compound	space group	method	bulk modulus [GPa]
CuSbN2	I-42d	PBEsol	143